Simulation summary

* an extra Ir atom in amorphous Hf2Si2O5N2, charge +1, mean over cells' lowest sites: r2SCAN (remark: this method missed its lab check; a learned potential made the glass) distance from Ir to its nearest atom 2.05 Å
* interstitially incorporated Ir in amorphous GeS2, charge -1, mean over cells' lowest sites: r2SCAN (remark: this method missed its lab check; a learned potential made the glass; the guest binds to a flaw of the glass in some cells) distance from Ir to its nearest atom 2.31 Å